DFT results

* rhombohedral BiSbSnZn in R3m, rhombohedral: LDA electronic density of states near the Fermi level (within about 0.2 eV) 0.192 states/eV per atom, mean Fermi speed 5.616 10⁵ m/s
* Ti3W2Zn, (110) film, thickness t ≈ 9 Å: BLYP calculated bandgap energy 0.00 eV
* orthorhombic AgAuPd2Zn in Cmcm, orthorhombic: r2SCAN average distance from Ag to its 12 nearest neighbors 2.887 angstrom
* hexagonal MoN3W2 in P-6m2, hexagonal, neutral Mo vacancy defect (Vac_Mo), pure-element reservoirs, 24-atom supercell: r2SCAN (remark: doubtful: it includes the strain energy of another functional's geometry) E_form -1.61 eV
* cubic KNbO3 in Pm-3m, cubic: SevenNet-l3i5 (machine-learned potential) longitudinal acoustic velocity (polycrystalline average) 8.336 km s⁻¹, isotropic aggregate VS 4.800 km s⁻¹, ΘD (elastic) 668.9 K
* tetragonal AuGa2Sc3 in P4/mmm, tetragonal, (1 1 0) facet, 4.8 Å slab: SOGGA work function 3.75 eV
* tetragonal Ge2NiPtTi2 in P-4m2, tetragonal, Bi dopant on a Ge site (Bi_Ge), 1 in every 8 substituted: PBEsol substitution energy 1.73 eV
* monoclinic Li4SSe4Si2Te in Cm, monoclinic: PBE0-1/3 calculated bandgap energy 4.20 eV